First-principles data

Within rev-vdW-DF2, bilayer CaBr2 in the CdI2 structure, parallel, AbC BcA stacked (atomic planes listed from the bottom, A/B/C for anions and a/b/c for cations) (remark: not checked against measurements) is found to have a calculated band gap of 4.65 eV. Hf0.5Zr0.5O2, tetragonal, S.G. P42/nmc, N on 3.12% of anion sites, compensating O vacancies on 1.56% of O sites (polar-phase (001) in-plane lattice, ε∥ = -2%, this phase in its lowest-energy epitaxial orientation, single quasirandom Hf16Zr16O61N2 supercell) was studied in HSE06 on r2SCAN+rVV10 geometries (remark: not checked against measurements), where its calculated band gap (counting any defect levels) equals 5.10 eV. non-polar orthorhombic (Pbcn) HfO2 with La on 6.25% of the cation sites and compensating vacancies on 1.56% of the O sites (clamped to the polar phase's (111) plane at +2% biaxial strain, in its own lowest orientation, one quasi-random Hf30La2O63 cell) was studied in DFT (r2SCAN) (remark: not checked against measurements), where its calculated band gap (counting any defect levels) equals 3.95 eV. wurtzite GaN with Lu on 33.3% of the cation sites ((0001) film at +2% biaxial strain, one quasi-random Ga32Lu16N48 cell) was studied in HSE06 on r2SCAN+rVV10 geometries (remark: this method missed its lab check), where its calculated band gap (counting any defect levels) equals 2.91 eV.